Simulation summary

Calculations on the (110) surface of rock-salt ScN in Fm-3m (ending in half a plane of ScN over ScN) with r2SCAN meta-GGA yield an outer atoms move out from slab middle (Sc) of -0.21 Å and an outer atoms move out from slab middle (N) of -0.18 Å.
Calculations on the (112) surface plane of TiAl3-type VPd3 (VPd3 termination above VPd3) with r2SCAN meta-GGA yield an outer atoms move out from slab middle (Pd) of 0.02 Å and an outer atoms move out from slab middle (V) of -0.15 Å.
With r2SCAN meta-GGA, we obtain for the (101) surface plane of TbAg2Si2 in #139 (half a plane of Tb termination above Ag) an outer atoms move out from slab middle (Tb) of -0.42 Å.
Calculations on the (001) surface plane of SrAu2F12 in #115 (F termination above AuF4) with r2SCAN+rVV10 yield an outer atoms move out from slab middle (F) of 0.00 Å.
With r2SCAN meta-GGA, we obtain for the (10-11) surface plane of Ag6PtF12 in #148 (F termination above AgF) an outer atoms move out from slab middle (F) of -0.11 Å.
Calculations on the (112) surface plane of Fe2Co3Ni2 in #12 (Fe2Co3Ni2 termination above Fe2Co3Ni2) with r2SCAN meta-GGA yield an outer atoms move out from slab middle (Co) of -0.07 Å, an outer atoms move out from slab middle (Fe) of 0.03 Å and an outer atoms move out from slab middle (Ni) of -0.06 Å.
With r2SCAN+rVV10, we obtain for the (100) surface plane of Rb2LiDyBr6 in #225 (half a plane of Rb2Br2 termination above LiDyBr4) an outer atoms move out from slab middle (Rb) of -0.50 Å and an outer atoms move out from slab middle (Br) of 0.12 Å.
With r2SCAN meta-GGA, we obtain for the (110) surface plane of Li3Pd in #225 (Li3Pd termination above Li3Pd) an outer atoms move out from slab middle (Pd) of -0.29 Å.
Calculations on the (001) surface plane of Pr2USe5 in #62 (Se termination above 3 Se) with r2SCAN+rVV10 yield an outer atoms move out from slab middle (Se) of -0.01 Å.
Calculations on the (01-12) surface of SrTi(BO3)2 in R-3 (ending in half a plane of O over B, O, half a plane of O and SrTi) with r2SCAN meta-GGA yield an outer atoms move out from slab middle (O) of -1.82 Å.
Calculations on the (110) surface plane of CaYAgZn in #99 (CaYAgZn termination above CaYAgZn) with r2SCAN meta-GGA yield an outer atoms move out from slab middle (Ca) of 0.12 Å, an outer atoms move out from slab middle (Y) of -0.03 Å, an outer atoms move out from slab middle (Ag) of -0.24 Å and an outer atoms move out from slab middle (Zn) of -0.14 Å.
With r2SCAN meta-GGA, we obtain for the (01-12) surface plane of Ta6Zn7 in #166 (TaZn2 termination above Ta) an outer atoms move out from slab middle (Zn) of 0.03 Å and an outer atoms move out from slab middle (Ta) of -0.23 Å.
With r2SCAN meta-GGA, we obtain for the (111) surface plane of ZnTa2N4 in #227 (half a plane of Ta termination above Zn) an outer atoms move out from slab middle (Ta) of -0.19 Å.
With r2SCAN meta-GGA, we obtain for the (01-12) surface of Na2BaMg(PO4)2 in P-3 (ending in O over NaO) an outer atoms move out from slab middle (O) of -0.32 Å.
Calculations on the (001) surface of CaP7 in P21/c (ending in CaP over 2 P) with r2SCAN meta-GGA yield an outer atoms move out from slab middle (Ca) of -0.54 Å and an outer atoms move out from slab middle (P) of -0.04 Å.
Calculations on the (110) surface of Ag2ZrF6 in P42/mnm (ending in F over 2 F) with r2SCAN meta-GGA yield an outer atoms move out from slab middle (F) of 0.00 Å.
Calculations on the (010) surface plane of LiIrB in #70 (half a plane of Li termination above B) with r2SCAN meta-GGA yield an outer atoms move out from slab middle (Li) of 0.23 Å.
With r2SCAN meta-GGA, we obtain for the (100) surface of RbTaV2O8 in Pnma (ending in O over 2 O) an outer atoms move out from slab middle (O) of -0.13 Å.
Calculations on the (001) surface plane of scheelite-type LiBiF4 (2 F termination above LiBi) with r2SCAN meta-GGA yield an outer atoms move out from slab middle (F) of -0.09 Å.
Calculations on the (110) surface of B2 WMo in Pm-3m (ending in WMo over WMo) with r2SCAN meta-GGA yield an outer atoms move out from slab middle (W) of -0.11 Å and an outer atoms move out from slab middle (Mo) of -0.06 Å.
With r2SCAN meta-GGA, we obtain for the (101) surface plane of YNi2Si2 in #139 (half a plane of Y termination above Ni) an outer atoms move out from slab middle (Y) of -0.25 Å.
Calculations on the (10-2) surface plane of CaN2F2 in #12 (NF termination above Ca) with r2SCAN+rVV10 yield an outer atoms move out from slab middle (F) of -0.08 Å and an outer atoms move out from slab middle (N) of 1.50 Å.
Calculations on the (001) surface plane of LaIn2 in #74 (La termination above 2 In) with r2SCAN meta-GGA yield an outer atoms move out from slab middle (La) of -0.25 Å.
Calculations on the (110) surface plane of Sr3MoN4 in #15 (half a plane of N termination above N) with r2SCAN meta-GGA yield an outer atoms move out from slab middle (N) of -0.59 Å.
Calculations on the (100) surface plane of body-centered cubic Nb (Nb termination above Nb) with r2SCAN meta-GGA yield an outer atoms move out from slab middle (Nb) of -0.18 Å.
Calculations on the (110) surface plane of SrNi2V2O8 in #110 (half a plane of O termination above O (out of NiV2O4), NiV2O3 (out of NiV2O4), half a plane of O, O, Sr2Ni2O2, O and 2 O) with r2SCAN+U yield an outer atoms move out from slab middle (O) of -0.16 Å.
Calculations on the (001) surface plane of Zr4CuP in #124 (half a plane of CuP termination above 4 Zr) with r2SCAN meta-GGA yield an outer atoms move out from slab middle (Cu) of 0.01 Å and an outer atoms move out from slab middle (P) of -0.32 Å.
With r2SCAN meta-GGA, we obtain for the (100) surface of brannerite-type ZnV2O6 in C2/m (ending in half a plane of Zn over O) an outer atoms move out from slab middle (Zn) of -0.78 Å.
With r2SCAN meta-GGA, we obtain for the (01-12) surface plane of Ba3Sc4O9 in #166 (half a plane of BaO termination above O) an outer atoms move out from slab middle (O) of 0.07 Å and an outer atoms move out from slab middle (Ba) of -0.21 Å.
With r2SCAN meta-GGA, we obtain for the (110) surface plane of pyrite-type SiP2 (P termination above Si2P2) an outer atoms move out from slab middle (P) of 0.17 Å.
Calculations on the (110) surface of Ba3Nb5O15 in P4/mbm (ending in half a plane of Ba over O) with r2SCAN meta-GGA yield an outer atoms move out from slab middle (Ba) of 0.02 Å.
With r2SCAN meta-GGA, we obtain for the (110) surface of Ba2CaMoO6 in Fm-3m (ending in 2 O over Ba2CaMoO2) an outer atoms move out from slab middle (O) of -0.14 Å.